| crystal | space group | case | functional | remark | result | lab value |
|---|---|---|---|---|---|---|
| BMg3N3 | P4/mmm | (001) in-plane biaxial strain of -2% | N12-SX | - | theoretical band gap Eg 1.64 eV | - |
| AuMgZn2 | P4/mmm | - | r2SCAN | - | lowest Γ-point phonon frequency excluding acoustic modes (imaginary reported as negative) 84.83 1/cm; ab-plane electron-phonon resistivity at 300 K 6.507 uOhm cm; phonon-limited electrical resistivity ρc at 300 K 7.114 uOhm cm; electron-phonon interaction constant lambda 0.469; electronic mean free path at T = 300 K 13.09 nm | - |
| Rb2CaCdF6 | Fm-3m | - | PBEsol | - | VRH Poisson's ratio 0.306; polycrystalline P-wave velocity 4.657 km/s; transverse elastic wave velocity in the polycrystal 2.463 km/s; Debye temperature from elastic wave velocities 316.9 K | - |
| Ag7Cu | Fmmm | - | WC | - | cell volume per atom 16.3 Å³ per atom | - |
| Al3Co2Cu2Ru | I4mm | - | PET-OMat-S (machine-learned potential) | doubtful: it relaxed to a cell whose proportions differ from the given one's by over 8% | compression modulus 156 GPa | - |
| MoCu2Ni | P4/mmm | on the lattice of MoRu2Ni | HSE12s | - | lowest Γ-point phonon frequency excluding acoustic modes (imaginary reported as negative) 148.3 1/cm | - |
| ordered NbS1.25Se0.75 | Cm | - | r2SCAN+D3(BJ) | - | ΔEf -1.17 eV per atom | - |
| CdSSeZn | Cm | +1% (001) biaxial strain, out-of-plane dimension fixed | r2SCAN | - | average nearest-neighbour interatomic distance 2.439 angstrom; shortest S–neighbor distance in the first coordination shell 2.329 angstrom; maximum first-shell S–neighbour separation r_max 2.561 angstrom | - |
| SiSn | P63mc | -0.5% biaxial strain in the (0001) plane | HSE06 | - | unit-cell parameter a 4.225 angstrom; unit-cell edge length c 20.86 angstrom; mass density 4.535 g/cm³; average nearest-neighbour interatomic distance 2.592 angstrom; shortest Sn–neighbor distance in the first coordination shell 2.591 angstrom; maximum first-shell Sn–neighbour separation r_max 2.612 angstrom | - |
| Cd2MgS3 | I-4m2 | uniaxial strain ∥ [001]: +1% | HSE06 | - | theoretical band gap Eg 2.75 eV | - |
| NNbO2Sr | I4cm | uniaxial strain ∥ [110]: -0.5% | EV93 | - | theoretical band gap Eg 1.65 eV | unstrained NNbO2Sr (phase not stated): band gap 1.8 eV |
| GdNiAs | P63/mmc | - | PBEsol+DMFT | - | largest screened d-shell local moment in the paramagnetic phase 0.025 Bohr magnetons; largest equal-time local magnetic moment of any d shell 0.972 Bohr magnetons; mass enhancement factor 1.086 | - |
| Cu7Ir | P4/mmm | - | HSE12 | - | DOS within ~0.2 eV of EF 0.247 states/eV per atom | - |
| Rh3Sn | Pm-3m | - | HSE06 | doubtful: it includes the strain energy of another functional's geometry | energy per atom referenced to the P63/mmc structure 14.31 meV per atom | - |
| GaAl2PAs2 | I-4m2 | +2.4% biaxial strain in the (001) plane | GFN1-xTB (tight binding) | - | strain energy per atom 6.631 meV per atom; direction-averaged in-plane stress σip (positive for tension) 1.916 GPa | - |
| Ga2MgO6Si | I4/m | - | WC | - | theoretical smallest direct gap 0.645 eV | - |
| In2N3Sc | P-3m1 | (0001) in-plane biaxial strain of -1.5% | PBEsol | - | lowest Γ-point phonon frequency excluding acoustic modes (imaginary reported as negative) 110.5 1/cm | - |
| HfPd2TiW2 | Imm2 | uniaxial strain ∥ [010]: +0.75% | mBEEF | - | DOS within ~0.2 eV of EF 0.972 states/eV per atom; strain energy per atom 0.922 meV per atom; uniaxial stress (tension positive) 2.010 GPa | - |
| Cd2MgTe3 | Cmc2_1 | -2.25% [001] uniaxial strain, lateral dimensions fixed | r2SCAN | - | strain energy per atom 3.768 meV per atom; uniaxial stress (tension positive) -1.558 GPa | - |
| AsGaIn3P3 | Amm2 | (001) in-plane biaxial strain of +2% | evGW0@r2SCAN | - | theoretical smallest direct gap 1.083 eV | - |
| ClCsHORb | P1 | (001) in-plane biaxial strain of -0.75% | PBEsol | - | theoretical band gap Eg 3.18 eV | - |
| Heusler AlNbRu2 | - | uniaxial strain ∥ [001]: -0.8% | r2SCAN | without LO-TO splitting | top zone-centre optical mode 314 1/cm | - |
| O6Sb2SnSr | R3 | - | r2SCAN | doubtful | C33 70.35 GPa; C44 18.14 GPa; Γ-point frequency of the computational cell's topmost phonon branch 711.3 1/cm; VRH Poisson's ratio 0.339; polycrystalline P-wave velocity 4.251 km/s; transverse elastic wave velocity in the polycrystal 2.099 km/s | - |
| FeB-type SiTi | Pnma | - | PBEsol | - | ΔEf -0.85 eV per atom | formation enthalpy -39.2 kcal/mol (orthorhombic) |